SiH3SiHSiH3/RhSi(011) (MnP-type, b < a < c setting, Si-terminated) with 8.8 Cl/nm² preadsorbed, 1.58 nm² cell by rev-vdW-DF2 (remark: an adsorbed state may be short-lived) => shortest Si–Rh bond length between adsorbate and surface 2.40 Å, shortest Si(adsorbate)–Si(surface) bond length 2.79 Å, shortest H–Rh bond length between adsorbate and surface 1.63 Å, r_max(Si–H), adsorbate-internal bonds 1.78 Å, intra-adsorbate Si–Si bond length 2.38 Å